Computed values

## zinc-blende GaAs [F-43m], Pd on Ga's site, in its lowest form at each charge
DD-r2SCAN results
remark: the spin is unsure
trap level Et − Ev (0/+): 0.10 eV
pressure coefficient of the (+1/0) transition level relative to the valence band maximum: 1 meV/GPa
pressure coefficient of the depth of the (+1/0) charge transition level below the conduction band edge: 113 meV/GPa

## Al₇BN₈ [No. 8], Mo interstitial defect (Moᵢ), ordered alloy
DD-RSH-CAM results
remark: a lower state may be missing; less sure for a partly filled d or f shell; this method missed its lab check
trap level Et − Ev (-/0): 4.68 eV
trap depth Ec − Et (-/0): 1.22 eV

## HfZrO4 [Pc], Fe on Hf's site, net spin 4 μB at charge +2 and 5 μB at charge +1, in a metastable form at charge +1
HSE06 results
remark: the same atoms are lower as another defect; the host itself traps this carrier about as well
trap level Et − Ev (+/2+): 0.63 eV
trap depth Ec − Et (+/2+): 4.99 eV

## isolated Sb adatom on an unsupported GaSe monolayer
dielectric-dependent range-separated hybrid r2SCAN results
remark: the defect holds the carrier little better than the perfect sheet does; such values missed their lab check
trap level Et − Ev (+/2+): -0.20 eV
trap depth Ec − Et (+/2+): 3.94 eV
(+2/+1) charge transition level relative to the vacuum level: -6.99 eV

## ordered Mg₀.₅Zn₀.₅O [No. 26], Ta replacing Zn (Ta_{Zn}), ordered alloy
HSE06 results
remark: spin-orbit coupling matters here, and is left out; less sure for a partly filled d or f shell; a lower state may be missing; the host's gap may be too narrow
trap level Et − Ev (2+/3+): 3.11 eV
trap depth Ec − Et (2+/3+): 0.76 eV
trap level Et − Ev (+/2+): 3.42 eV
trap depth Ec − Et (+/2+): 0.45 eV

## free-standing 2H-WSe₂ monolayer with an adsorbed As atom
dielectric-dependent range-separated hybrid r2SCAN results
remark: the same atoms are lower as another defect; such values missed their lab check
trap level Et − Ev (0/+): 0.46 eV
trap depth Ec − Et (0/+): 2.11 eV
(+1/0) charge transition level relative to the vacuum level: -5.30 eV
trap level Et − Ev (-/0): 2.17 eV
trap depth Ec − Et (-/0): 0.40 eV
(0/-1) charge transition level relative to the vacuum level: -3.59 eV

## ferroelectric LiTaO3 [R3c], Ca on Ta's site
DD-RSH-CAM results
trap level Et − Ev (2-/+): 2.41 eV
trap depth Ec − Et (2-/+): 4.13 eV
trap level Et − Ev (3-/2-): 2.44 eV
trap depth Ec − Et (3-/2-): 4.10 eV

## sphalerite zinc telluride, Co replacing Zn (Co_{Zn}), net spin moment: 3 μB for charge 0, 2 μB for charge -1
r2SCAN results
remark: this method missed its lab check
trap level Et − Ev (-/0): 1.18 eV
trap depth Ec − Et (-/0): 0.62 eV

## diamond cubic silicon [No. 227], Sn-Te pair (Sn_{Si}–Te_{Si}), charge-state-specific ground-state geometry
HSE06 results
trap level Et − Ev (0/+): 1.03 eV
pressure coefficient of the (+1/0) transition level relative to the valence band maximum: -13 meV/GPa
pressure coefficient of the depth of the (+1/0) charge transition level below the conduction band edge: -5 meV/GPa

## β-silicon nitride, Al-C pair (Al_{Si}–C_{Si}), net spin moment: 2 μB for charge +1, 1 μB for charge 0
DD-r2SCAN results
remark: the same atoms are lower as another defect
trap level Et − Ev (0/+): 0.63 eV
trap depth Ec − Et (0/+): 6.32 eV

## ordered Ga₀.₅Al₀.₅Sb [No. 115], Mg interstitial defect (Mgᵢ), ordered alloy
r2SCAN+rVV10 with HSE06 band edges results
remark: a lower state may be missing; the guest may have taken a host atom's site; spin-orbit coupling matters here, and is left out
trap level Et − Ev (0/2+): 0.53 eV
trap depth Ec − Et (0/2+): 0.56 eV

## β-Ga2O3 [C2/m], Na on Ga's site, on the Ga site with 6 O neighbours at a mean 2.00 Å, net spin 1 μB at charge -1 and 0 μB at charge -2
r2SCAN results
remark: this method missed its lab check
trap level Et − Ev (2-/-): 0.71 eV
trap depth Ec − Et (2-/-): 2.31 eV